GGA-PBEsol gives a 4-atom Pd cluster on Ti(0001) (lowest flat-lying form) (remark: the program warned about an electronic state; the slab's magnetism may be an artefact) a shortest Pd-Pd distance within the cluster of 2.79 Å, a shortest distance to a surface Ti atom of 2.42 Å, a net Hirshfeld spin moment on the cluster of 0.0 μB and an adhesion energy against the free cluster frozen in this shape (positive if bound) of 17.25 eV.